Computed values

[r2SCAN] As_In near the HfO2/In-terminated InAs(001) interface, 0.9 Å into the InAs from interface 2, the lower cation-terminated (001) face of InAs against HfO2, at a site bonded to 2 As + 2 O (remark: one site in one model; shallow levels aren't counted): stable charge across the gap of InAs = 2 e